Simulation summary

Compound  Space group  Case  Method  Remark  Substitution energy E_sub [eV]
InPt3Sr2Zn4  #21  aluminum dopant on a zinc site (Al_{Zn}) (site 1 of 3), 1 in every 12 substituted  DFT (r2SCAN)  -  -0.71
delta-MoN  P63mc  Cr substituting for Mo (site 1 of 2), 1 in 16  DFT-PBEsol  -  0.08
ReO3-type F3Ti  -  ruthenium dopant on a titanium site (Ru_{Ti}), 1 in every 8 substituted  DFT-PBEsol  -  6.87
Mg3Rh2Y3Zn  #157  titanium dopant on an yttrium site (Ti_{Y}), 1 in every 9 substituted  DFT (r2SCAN)  -  1.33
tetrataenite (FeNi)  -  rhenium dopant on a nickel site (Re_{Ni}), 1 in every 16 substituted  MACE-MPA-0 (machine-learned potential)  -  0.61
Na5NpO6  C2/m  Mg substituting for Na (site 3 of 3), 1 in 15  MACE-MPA-0 (machine-learned potential)  -  -2.27
ScBiRu2O6  R3  Mg substituting for Sc, 1 in 4  BLYP  doubtful: it includes the strain energy of another functional's geometry  2.37
GaAl4BP6  P1  Cd substituting for Al (site 2 of 4), 1 in 8  WC  doubtful: it includes the strain energy of another functional's geometry  1.81
zircon LuO4V  -  ruthenium dopant on a vanadium site (Ru_{V}), 1 in every 6 substituted  r²SCAN+D3(BJ)  -  7.51
C2NaO2  #14  calcium dopant on a sodium site (Ca_{Na}), 1 in every 8 substituted  DFT (r2SCAN)  -  -0.77
LaMgY  #107  cadmium dopant on a magnesium site (Cd_{Mg}), 1 in every 9 substituted  r²SCAN-L  doubtful: it includes the strain energy of another functional's geometry  -0.41
cubic perovskite BaFeO3  -  chlorine dopant on an oxygen site (Cl_{O}), 1 in every 24 substituted  WC  doubtful: it includes the strain energy of another functional's geometry  1.72
LaY5Sb6  C2/m  Sr substituting for Y (site 3 of 3), 1 in 15  DFT (r2SCAN)  -  0.88
CuHfZn  #157  indium dopant on a zinc site (In_{Zn}), 1 in every 9 substituted  PET-MAD-S 1.6 (machine-learned potential)  doubtful: it relaxed to a cell whose proportions differ from the given one's by over 8%  0.22
Mg3Se7Zn4  #160  bismuth dopant on a selenium site (Bi_{Se}) (site 7 of 7), 1 in every 21 substituted  SevenNet-l3i5 (machine-learned potential)  -  3.01
CGaNSc3  #164  hafnium dopant on a scandium site (Hf_{Sc}) (next to 3 C), 1 in every 18 substituted  DFT (r2SCAN)  -  -1.22
Sb2SnTe4  #166  aluminum dopant on a tin site (Al_{Sn}), 1 in every 4 substituted  hybrid DFT (HSE06)  doubtful: it includes the strain energy of another functional's geometry  0.33
Sc3PdAg3O8  C2/m  Cd substituting for Ag (site 2 of 2), 1 in 6  r²SCAN+D3(BJ)  doubtful: the cells may differ in a second way, such as a distortion that only some of them made, so their differences needn't come from the stated change  -1.06
Ag2Ca3Zn  #123  scandium dopant on a calcium site (Sc_{Ca}) (next to 4 Ag and 4 Zn), 1 in every 12 substituted  N12  doubtful: it includes the strain energy of another functional's geometry  -0.12
M'-LuO4Ta  -  molybdenum dopant on a lutetium site (Mo_{Lu}), 1 in every 4 substituted  mBEEF  doubtful: it includes the strain energy of another functional's geometry  6.01
rocksalt ScSe  #225  lutetium dopant on a scandium site (Lu_{Sc}), 1 in every 16 substituted  hybrid DFT (HSE06)  -  0.04
GeSb2Se2Te2  Cm  I substituting for Te (next to 3 Sb), 1 in 12  DFT (LDA)  -  -0.01
CdCl3K  #74  zinc dopant on a cadmium site (Zn_{Cd}), 1 in every 6 substituted  DFT (r2SCAN)  doubtful: it includes the strain energy of another functional's geometry  0.24
Cd3Hg2Te5  #8  phosphorus dopant on a tellurium site (P_{Te}) (site 2 of 5), 1 in every 15 substituted  DFT-PBEsol  doubtful  1.13
Ag5MgSc4  #123  hafnium dopant on a scandium site (Hf_{Sc}) (site 2 of 2), 1 in every 16 substituted  DFT (r2SCAN)  -  0.89
Al7Cu  #123  cobalt dopant on a copper site (Co_{Cu}), 1 in every 4 substituted  DFT (r2SCAN)  doubtful  -0.43
AlAu  #140  silicon dopant on an aluminum site (Si_{Al}), 1 in every 16 substituted  optPBE-vdW  doubtful: it includes the strain energy of another functional's geometry  0.79
InS  #58  iron dopant on a sulfur site (Fe_{S}), 1 in every 16 substituted  r²SCAN+rVV10  doubtful: it relaxed to a cell whose proportions differ from the given one's by over 8%  4.15
In5S8  #119  aluminum dopant on an indium site (Al_{In}) (4-fold site), 1 in every 10 substituted  DFT-PBEsol  -  -0.96
MgCd7SSe7  P3m1  Ga substituting for Cd (site 6 of 7), 1 in 21  r²SCAN+SOC  doubtful: it includes the strain energy of another functional's geometry  1.14
BaIn4Ir  #51  lead dopant on an indium site (Pb_{In}) (next to 2 Ir), 1 in every 16 substituted  DFT-PBEsol  -  0.66
face-centered cubic Zr  -  tungsten on a lattice site (W_{Zr}), 1 in every 27 substituted  DFT (LDA)  doubtful: it includes the strain energy of another functional's geometry  1.28